formula & symmetry & system & theory & remark & result \\
\hline
C4H10Cl4NbS2 & P2_1 & - & HSE06 & - & calculated minimum vertical gap between the valence and conduction bands 1.84 eV \\
Au2Pt7Sr3 & R-3m & - & r2SCAN & - & volume per atom 19.8 Å³ per atom \\
NaCoF3 & Pnma & - & r2SCAN+U & - & C44 26.9 GPa; C55 37.9 GPa; C66 31.8 GPa \\
Ni14MnV & P4/mmm & - & r2SCAN & - & volume per atom 10.8 Å³ per atom \\
In3Ti12Sb & Pmmm & - & r2SCAN & - & volume per atom 18.0 Å³ per atom \\
VPbCsO4 & P2_1/m & - & r2SCAN & - & volume per atom 20.9 Å³ per atom \\
Cu2La4N & I4/mmm & - & r2SCAN & - & unscreened free-electron (Drude) plasma energy 3.13 eV; unscreened plasma energy (minimum over polarisation directions) 1.79 eV; lowest-energy plasmon 11.15 eV; opaque-surface solar absorptance α_sol 47 %; luminous transmittance of a 10 nm thick film 30 %; width of the hyperbolic frequency range 0.00 eV \\
K2CdN12 & C2/m & - & r2SCAN shifted to the HSE06 gap & - & calculated onset–gap separation (E_onset − E_gap) 0.33 eV; photon energy at which the direct absorption coefficient reaches 10 μm⁻¹ 5.04 eV; 589 nm absorption coefficient due to k-conserving transitions 0.00 per μm; ideal PCE at 0.5 μm absorber thickness (direct transitions only) 0.0 % \\
IrMgLa3 & P-1 & - & r2SCAN & metallic, and in good metals electrons carry most of the heat & B/G 2.54; longitudinal speed of sound 2.42 km s⁻¹; sound velocity vT (shear mode) 1.23 km s⁻¹; mean acoustic wave velocity 1.38 km s⁻¹; Debye characteristic temperature 130 K; minimum lattice contribution to the thermal conductivity 0.27 W m⁻¹ K⁻¹ \\
RuMn2CoN4 & P1 & 99Ru Mössbauer spectroscopy & r2SCAN & - & Ru isomer shift relative to Ru metal -0.20 mm/s; electric quadrupole interaction parameter eQV_zz for ruthenium 0.38 mm/s; zz component of the Ru electric-field-gradient tensor in its principal axis system 4.92 ×10²¹ V/m²; EFG asymmetry parameter η at the Ru site 0.87 \\
Cu2PuO2(PO4)2 & C2/m & - & r2SCAN & - & calculated minimum vertical gap between the valence and conduction bands 1.72 eV; calculated electronic band gap Eg with SOC included 1.52 eV \\
Rh2PtZnO6 & Cmmm & - & r2SCAN & - & N(EF) including spin-orbit coupling 0.53 per eV per atom; spin-orbit-corrected cohesive energy E_coh 4.39 eV atom⁻¹ \\